DFT results

D019 Ti₃In; r2SCAN; rms atomic displacement of titanium per Cartesian direction at 298 K 0.078 Å; rms atomic displacement of indium per Cartesian direction at 298 K 0.071 Å
x-C2S; r2SCAN; rms atomic displacement of calcium per Cartesian direction at 298 K 0.100 Å; rms atomic displacement of silicon per Cartesian direction at 298 K 0.081 Å; rms atomic displacement of oxygen per Cartesian direction at 298 K 0.108 Å
La₂GeS₅ (space group P2₁/c); r2SCAN; rms atomic displacement of lanthanum per Cartesian direction at 298 K 0.093 Å; rms atomic displacement of germanium per Cartesian direction at 298 K 0.090 Å; rms atomic displacement of sulfur per Cartesian direction at 298 K 0.101 Å
Ag₃TaSe₄ (space group P4̄3m); r²SCAN+rVV10; rms atomic displacement of silver per Cartesian direction at 298 K 0.189 Å; rms atomic displacement of tantalum per Cartesian direction at 298 K 0.114 Å; rms atomic displacement of selenium per Cartesian direction at 298 K 0.152 Å
Gd₃FeAlS₇ (space group P6₃); r2SCAN; rms atomic displacement of gadolinium per Cartesian direction at 298 K 0.095 Å; rms atomic displacement of iron per Cartesian direction at 298 K 0.111 Å; rms atomic displacement of aluminum per Cartesian direction at 298 K 0.089 Å; rms atomic displacement of sulfur per Cartesian direction at 298 K 0.092 Å
ScOBr (space group Pmmn); r²SCAN+rVV10; rms atomic displacement of scandium per Cartesian direction at 298 K 0.083 Å; rms atomic displacement of oxygen per Cartesian direction at 298 K 0.087 Å; rms atomic displacement of bromine per Cartesian direction at 298 K 0.143 Å
La2Zn2SbAsO2 (space group P4mm); r2SCAN; rms atomic displacement of lanthanum per Cartesian direction at 298 K 0.083 Å; rms atomic displacement of zinc per Cartesian direction at 298 K 0.115 Å; rms atomic displacement of antimony per Cartesian direction at 298 K 0.099 Å; rms atomic displacement of arsenic per Cartesian direction at 298 K 0.101 Å; rms atomic displacement of oxygen per Cartesian direction at 298 K 0.089 Å
V₂SiO₅ (space group Fddd); r²SCAN+U; rms atomic displacement of vanadium per Cartesian direction at 298 K 0.063 Å; rms atomic displacement of silicon per Cartesian direction at 298 K 0.060 Å; rms atomic displacement of oxygen per Cartesian direction at 298 K 0.084 Å
In2Se5 (space group I4/m); r²SCAN+rVV10; rms atomic displacement of indium per Cartesian direction at 298 K 0.132 Å; rms atomic displacement of selenium per Cartesian direction at 298 K 0.123 Å
BaY2PtO5 (space group P4/mbm); r2SCAN; rms atomic displacement of barium per Cartesian direction at 298 K 0.084 Å; rms atomic displacement of yttrium per Cartesian direction at 298 K 0.067 Å; rms atomic displacement of platinum per Cartesian direction at 298 K 0.057 Å; rms atomic displacement of oxygen per Cartesian direction at 298 K 0.091 Å
CaF₂ (calcium fluoride) (space group P4₂/mnm); r2SCAN; rms atomic displacement of calcium per Cartesian direction at 298 K 0.102 Å; rms atomic displacement of fluorine per Cartesian direction at 298 K 0.137 Å
Fe₂P (diiron phosphide) (space group P6̄2m); r2SCAN; rms atomic displacement of iron per Cartesian direction at 298 K 0.067 Å; rms atomic displacement of phosphorus per Cartesian direction at 298 K 0.066 Å